DFT results

formula	space group	system	theory	result
W₃ReS₇Te	P3m1	-	r2SCAN+D3(BJ)	density of states N(E) averaged over approximately EF ± 0.4 eV 0.289 states/eV per atom
Ca₃W₂N₆	I4/mmm	-	MVS	density of states N(E) averaged over approximately EF ± 0.4 eV 0.074 states/eV per atom
Sn₂PN₃	P2₁	-	revTPSS	density of states N(E) averaged over approximately EF ± 0.4 eV 0.125 states/eV per atom
TaV₃Ge₈	Immm	-	PBEsol	density of states N(E) averaged over approximately EF ± 0.4 eV 0.430 states/eV per atom
HfV₈Mo₂W	P3m1	-	LDA	density of states N(E) averaged over approximately EF ± 0.4 eV 0.838 states/eV per atom
NbS₂	P6̄m2	sheared by +3% between the [112̄0] and [11̄00] axes	r2SCAN+D3(BJ)	density of states N(E) averaged over approximately EF ± 0.4 eV 0.682 states/eV per atom; energy relative to the unstrained structure 3.098 meV/atom; shear stress 1.766 GPa
RhSn₂	Pnma	-	LDA	density of states N(E) averaged over approximately EF ± 0.4 eV 0.489 states/eV per atom
Hf4Pt4Zn3Cd	P-1	+2.4% biaxial strain in the (010) plane	AM05	density of states N(E) averaged over approximately EF ± 0.4 eV 0.446 states/eV per atom